Computed values

[r²SCAN with semicore states] low-density a-InGaZnO4 (ρ = 5.24 g/cm³), O atom (bonded to 3 In and 1 Zn at 2.03 to 2.29 Å), defect-free, quenched sample 6 (remark: such values missed their lab check; a learned potential made the glass): quadrupole coupling C_Q of ¹⁷O = -2.64 MHz